Computed values

| Compound | Space group | Method | Remark | Result |
|---|---|---|---|---|
| ordered PdGe$_{0.75}$Si$_{0.25}$ | Pm | r²SCAN | - | elastic stiffness C44 66.8 GPa; elastic stiffness C55 88.6 GPa; elastic stiffness C66 76.0 GPa; elastic stiffness C15 2.5 GPa; elastic stiffness C25 0.4 GPa; elastic stiffness C35 -4.1 GPa |
| Mg2Pd4Al3 | C2/m | r²SCAN | - | elastic stiffness C11 184 GPa; elastic stiffness C12 80.1 GPa; elastic stiffness C13 61.2 GPa; elastic stiffness C22 218 GPa; elastic stiffness C23 78.8 GPa; elastic stiffness C33 178 GPa |
| BaRh$_{3}$Cu$_{2}$ | P6/mmm | r²SCAN | - | elastic stiffness C11 185 GPa; elastic stiffness C12 99.9 GPa; elastic stiffness C13 92.5 GPa; elastic stiffness C33 189 GPa; elastic stiffness C44 59.6 GPa |
| lanthanum hypophosphite | P$\bar{1}$ | r²SCAN | - | elastic stiffness C44 10.1 GPa; elastic stiffness C55 11.6 GPa; elastic stiffness C66 14.6 GPa; elastic stiffness C14 2.0 GPa; elastic stiffness C15 -2.3 GPa; elastic stiffness C16 0.4 GPa |
| Zr$_{4}$Nb$_{2}$Ga$_{3}$C$_{3}$ | C2/c | r²SCAN | - | elastic stiffness C46 -0.3 GPa |
| cesium hexahydroperoxostannate | P$\bar{3}$ | r²SCAN+rVV10 | - | elastic stiffness C15 2.3 GPa |
| C$_{20}$H$_{36}$Sn$_{2}$ | P$\bar{1}$ | r²SCAN+rVV10 | - | elastic stiffness C45 -0.3 GPa; elastic stiffness C46 -1.4 GPa; elastic stiffness C56 -0.9 GPa |
| Pb2TmSbO6 | C2/c | r²SCAN | - | elastic stiffness C44 77.6 GPa; elastic stiffness C55 73.7 GPa; elastic stiffness C66 65.2 GPa; elastic stiffness C15 -7.6 GPa; elastic stiffness C25 19.9 GPa; elastic stiffness C35 6.7 GPa |
| MnPtAl | P6$_{3}$/mmc | r²SCAN | - | elastic stiffness C11 282 GPa; elastic stiffness C12 144 GPa; elastic stiffness C13 79.5 GPa; elastic stiffness C33 232 GPa; elastic stiffness C44 32.7 GPa |
| In$_{2}$Te$_{2}$Se | I4$_{1}$md | r²SCAN+rVV10 | elastically unstable | elastic stiffness C11 44.0 GPa; elastic stiffness C12 10.8 GPa; elastic stiffness C13 5.3 GPa; elastic stiffness C33 24.5 GPa; elastic stiffness C44 9.7 GPa; elastic stiffness C66 -3.8 GPa |
| NaSmGeO$_{4}$ | Pnma | r²SCAN | - | elastic stiffness C11 147 GPa; elastic stiffness C12 63.9 GPa; elastic stiffness C13 62.0 GPa; elastic stiffness C22 147 GPa; elastic stiffness C23 58.8 GPa; elastic stiffness C33 144 GPa |
| Ba3GaAs3 | Pnma | r²SCAN+rVV10 | - | elastic stiffness C11 83.6 GPa; elastic stiffness C12 17.7 GPa; elastic stiffness C13 24.4 GPa; elastic stiffness C22 78.4 GPa; elastic stiffness C23 24.3 GPa; elastic stiffness C33 76.7 GPa |
| BiIn$_{2}$AlSe$_{6}$ | C2/c | r²SCAN+rVV10 | - | elastic stiffness C46 3.1 GPa |
| NiFeO(PO4) | Pnma | r²SCAN+U | - | elastic stiffness C11 219 GPa; elastic stiffness C12 92.2 GPa; elastic stiffness C13 127 GPa; elastic stiffness C22 320 GPa; elastic stiffness C23 118 GPa; elastic stiffness C33 182 GPa |
| BaMnO(BO$_{3}$) | Pnma | r²SCAN+U | - | elastic stiffness C44 67.1 GPa; elastic stiffness C55 34.8 GPa; elastic stiffness C66 19.1 GPa |
| HfTi$_{2}$P | Cmcm | r²SCAN | - | elastic stiffness C44 83.2 GPa; elastic stiffness C55 101 GPa; elastic stiffness C66 98.3 GPa |
| ordered Ta$_{0.1}$Nb$_{0.9}$ | P4/mmm | r²SCAN | - | elastic stiffness C11 251 GPa; elastic stiffness C12 142 GPa; elastic stiffness C13 139 GPa; elastic stiffness C33 253 GPa; elastic stiffness C44 12.9 GPa; elastic stiffness C66 17.8 GPa |
| C$_{5}$H$_{3}$CdN$_{5}$O$_{2}$ | P2$_{1}$/c | r²SCAN+rVV10 | - | elastic stiffness C46 -0.3 GPa |
| Ca$_{4}$Ru$_{6}$O$_{19}$ | I23 | r²SCAN | - | elastic stiffness C11 210 GPa; elastic stiffness C12 53.9 GPa; elastic stiffness C44 21.7 GPa |
| CaRhBN | P4/nmm | r²SCAN | - | elastic stiffness C11 217 GPa; elastic stiffness C12 140 GPa; elastic stiffness C13 86.3 GPa; elastic stiffness C33 279 GPa; elastic stiffness C44 65.2 GPa; elastic stiffness C66 114 GPa |
| ErHP$_{4}$O$_{12}$ | P2$_{1}$/c | r²SCAN | - | elastic stiffness C46 -1.7 GPa |
| CaZn$_{3}$Ge$_{2}$ | C2/m | r²SCAN | - | elastic stiffness C44 18.0 GPa; elastic stiffness C55 22.7 GPa; elastic stiffness C66 9.2 GPa; elastic stiffness C15 -5.0 GPa; elastic stiffness C25 -8.2 GPa; elastic stiffness C35 1.6 GPa |
| ordered AgInTe$_{0.5}$S$_{1.5}$ | C2 | r²SCAN+rVV10 | - | elastic stiffness C46 -1.2 GPa |
| Nb2AuN | Cmcm | r²SCAN | - | elastic stiffness C11 299 GPa; elastic stiffness C12 196 GPa; elastic stiffness C13 101 GPa; elastic stiffness C22 327 GPa; elastic stiffness C23 178 GPa; elastic stiffness C33 395 GPa |
| MgZrCo | Cmcm | r²SCAN | - | elastic stiffness C11 147 GPa; elastic stiffness C12 26.7 GPa; elastic stiffness C13 57.7 GPa; elastic stiffness C22 97.6 GPa; elastic stiffness C23 56.2 GPa; elastic stiffness C33 115 GPa |
| MnCo$_{2}$Zn | P4/mmm | r²SCAN | - | elastic stiffness C11 218 GPa; elastic stiffness C12 113 GPa; elastic stiffness C13 108 GPa; elastic stiffness C33 213 GPa; elastic stiffness C44 126 GPa; elastic stiffness C66 154 GPa |
| Y$_{3}$Ni$_{7}$Cu$_{2}$ | R$\bar{3}$m | r²SCAN | - | elastic stiffness C11 213 GPa; elastic stiffness C12 113 GPa; elastic stiffness C13 91.7 GPa; elastic stiffness C33 237 GPa; elastic stiffness C44 48.8 GPa; elastic stiffness C14 9.1 GPa |
| V5Ru6As | Immm | r²SCAN | - | elastic stiffness C44 123 GPa; elastic stiffness C55 137 GPa; elastic stiffness C66 131 GPa |
| MgIn$_{4}$Sn$_{4}$ | I4/mmm | r²SCAN | elastically unstable | elastic stiffness C11 33.5 GPa; elastic stiffness C12 54.0 GPa; elastic stiffness C13 36.9 GPa; elastic stiffness C33 47.2 GPa; elastic stiffness C44 -3.0 GPa; elastic stiffness C66 0.9 GPa |
| Ag$_{7}$Nb(SO$_{4}$)$_{6}$ | R$\bar{3}$ | r²SCAN | - | elastic stiffness C15 3.8 GPa |
| ordered Sr$_{0.5}$Ca$_{0.5}$SnTe$_{2}$ | P2/m | r²SCAN+rVV10 | - | elastic stiffness C44 38.3 GPa; elastic stiffness C55 38.6 GPa; elastic stiffness C66 26.2 GPa; elastic stiffness C15 -16.4 GPa; elastic stiffness C25 16.4 GPa; elastic stiffness C35 0.1 GPa |
| Ca2MgZn4Ge3 | P-4m2 | r²SCAN | - | elastic stiffness C11 123 GPa; elastic stiffness C12 33.9 GPa; elastic stiffness C13 31.8 GPa; elastic stiffness C33 140 GPa; elastic stiffness C44 44.5 GPa; elastic stiffness C66 35.1 GPa |